Simulation summary

Calculations on an In atom (bonded to 5 O; 3.24 Å from the defect) at interstitial H (charge -1; as H on metal; nearest metals Zn at 1.8 Å, In at 1.9 Å, Zn at 2.7 Å, Ga at 2.7 Å and In at 2.8 Å) in low-density a-InGaZnO₄ model with ρ = 5.24 g·cm⁻³ with r2SCAN (remark: such values missed their lab check, which had only other elements; a learned potential made the glass; usually not the lowest form at this charge; includes a lasting rearrangement of the glass) yield a nuclear quadrupole interaction constant C_Q(¹¹⁵In) of 223 MHz and an electric-field-gradient (EFG) asymmetry η of 0.51.